Simulation summary

thermal ALD of Al3Sc on Al/Sc-terminated Al3Sc(111) from Sc(N(CH3)2)3, then Al(CH3)2Cl, then H2 (doses: 10 Pa for 2 s then 100 Pa for 10 s then 100 Pa for 10 s, with 5 s purges) was studied in a mean-field microkinetic model on r2SCAN+rVV10//rev-vdW-DF2 (worse than guessing on published processes) (remark: this model missed its lab check; growth from the precursor alone may be false; the model has no sink for the precursor's carbon, so any that stays limits growth; saturation is unsure, as dense layers rebuild the surface; the cycles deposit an excess of the co-reactant's metal, with solid AlN favoured; the co-reactant alone keeps depositing its own metal), where its net Al growth per cycle at 400 °C equals 410 atoms/nm² and its net Sc growth per cycle at 400 °C equals 0.00 atoms/nm².

thermal ALD of CuAl2 on Al-terminated θ-CuAl2(001) from [Cu(iPr-amd)]2, then Al(N(CH3)2)3, then H2 (doses: 10 Pa for 2 s then 100 Pa for 10 s then 100 Pa for 10 s, with 5 s purges, iPr-amd: N,N'-diisopropylacetamidinate) was studied in a mean-field microkinetic model on r2SCAN+rVV10//rev-vdW-DF2 (worse than guessing on published processes) (remark: this model missed its lab check; the precursor already loosens a ligand as it lands; the model has no sink for the precursor's carbon, so any that stays limits growth; saturation is unsure, as dense layers rebuild the surface; no growth of CuAl2, with solid C favoured; that may be false, as this functional puts deposition too far uphill; the co-reactant alone keeps depositing its own metal; not yet steady), where its net Al growth per cycle at 200 °C equals 0.00 atoms/nm² and its net Cu growth per cycle at 200 °C equals 0.0067 atoms/nm².

Within a mean-field microkinetic model on optB88-vdW//rev-vdW-DF2 (worse than guessing on published processes), thermal atomic layer deposition of CoAl on the Al/Co-terminated CoAl(110) surface with Co(iPr-DAD)2 followed by AlCl3 and then H2 (doses: 10 Pa for 2 s then 100 Pa for 10 s then 100 Pa for 10 s, with 5 s purges, iPr-dad: 1,4-diisopropyl-1,4-diazabutadiene) (remark: this model missed its lab check; the model has no sink for the precursor's carbon, so any that stays limits growth; self-limited growth, off the film's composition) is found to have a net Al growth per cycle at 400 °C of 0.072 atoms/nm² and a net Co growth per cycle at 400 °C of 0.85 atoms/nm².

Within a mean-field microkinetic model on optB88-vdW//rev-vdW-DF2 (worse than guessing on published processes), three-step thermal ALD of Al3Ti with TiCl4, Al(CH3)3 and H2 pulses, in that order, on Al-terminated Al3Ti(110) (doses: 10 Pa for 2 s then 100 Pa for 10 s then 100 Pa for 10 s, with 5 s purges) (remark: this model missed its lab check; saturation is unsure, as dense layers rebuild the surface; no growth of Al3Ti, with solid TiC favoured; that may be false, as this functional puts deposition too far uphill; not yet steady) is found to have a net Al growth per cycle at 200 °C of -0.010 atoms/nm² and a net Ti growth per cycle at 200 °C of 0.00 atoms/nm².

Within a mean-field microkinetic model on RPBE//rev-vdW-DF2 (worse than guessing on published processes), the Rh(CH2CHCH2)3/Al(N(CH3)2)3/H2 thermal ALD process for RhAl on Al/Rh-terminated RhAl(110) (doses: 10 Pa for 2 s then 100 Pa for 10 s then 100 Pa for 10 s, with 5 s purges) (remark: this model missed its lab check; the model has no sink for the precursor's carbon, so any that stays limits growth; no growth of RhAl, with solid AlN favoured; that may be false, as this functional puts deposition too far uphill) is found to have a net Al growth per cycle at 200 °C of 0.00 atoms/nm² and a net Rh growth per cycle at 200 °C of 0.00 atoms/nm².

thermal ALD of RuAl on Al-terminated RuAl(100) from RuO4, then Al(CH3CH(CH2)CH3)3 (doses: 10 Pa for 2 s then 100 Pa for 10 s, with 5 s purges) was studied in a mean-field microkinetic model on optB88-vdW//rev-vdW-DF2 (worse than guessing on published processes) (remark: this model missed its lab check; saturation is unsure, as dense layers rebuild the surface; no growth of RuAl, with solid Al2O3 favoured; that may be false, as this functional puts deposition too far uphill; the co-reactant alone keeps depositing its own metal), where its net Al growth per cycle at 200 °C equals 0.00 atoms/nm², its net Ru growth per cycle at 200 °C equals 0.00 atoms/nm², its net Al growth per cycle at 400 °C equals 0.00 atoms/nm² and its net Ru growth per cycle at 400 °C equals 0.00 atoms/nm².

the NiAl thermal ALD recipe (pulse 1: Ni(Me-amd)2, pulse 2: AlH(CH3)2, starting surface: Al/Ni-terminated NiAl(110)) (doses: 10 Pa for 2 s then 100 Pa for 10 s, with 5 s purges, Me-amd: N,N'-dimethylacetamidinate) was studied in a mean-field microkinetic model on RPBE//rev-vdW-DF2 (worse than guessing on published processes) (remark: this model missed its lab check; growth from the precursor alone may be false; the precursor already loosens a ligand as it lands; the model has no sink for the precursor's carbon, so any that stays limits growth; saturation is unsure, as dense layers rebuild the surface; unlimited, CVD-like growth from an endless supply of gas, off the film's composition, with solid C favoured), where its net Al growth per cycle at 300 °C equals 0.032 atoms/nm² and its net Ni growth per cycle at 300 °C equals 7.2 atoms/nm².

Within a mean-field microkinetic model on optB88-vdW//rev-vdW-DF2 (worse than guessing on published processes), three-step thermal ALD of Al3Ta with Ta(CH3)3Cl2, Al(CH3)2Cl and H2 pulses, in that order, on Al-terminated Al3Ta(110) (doses: 10 Pa for 2 s then 100 Pa for 10 s then 100 Pa for 10 s, with 5 s purges) (remark: this model missed its lab check; growth from the precursor alone may be false; the model has no sink for the precursor's carbon, so any that stays limits growth; saturation is unsure, as dense layers rebuild the surface; no growth of Al3Ta, with solid TaC favoured; that may be false, as this functional puts deposition too far uphill; not yet steady) is found to have a net Al growth per cycle at 100 °C of -0.024 atoms/nm² and a net Ta growth per cycle at 100 °C of 0.014 atoms/nm².

Within a mean-field microkinetic model on RPBE//rev-vdW-DF2 (worse than guessing on published processes), the IrCl(CO)3/Al(N(CH3)2)3/H2 thermal ALD process for IrAl on Al/Ir-terminated IrAl(110) (doses: 10 Pa for 2 s then 100 Pa for 10 s then 100 Pa for 10 s, with 5 s purges) (remark: this model missed its lab check; growth from the precursor alone may be false; the model has no sink for the precursor's carbon, so any that stays limits growth; saturation is unsure, as dense layers rebuild the surface; unlimited, CVD-like growth from an endless supply of gas, off the film's composition) is found to have a net Al growth per cycle at 400 °C of 0.00 atoms/nm² and a net Ir growth per cycle at 400 °C of 20 atoms/nm².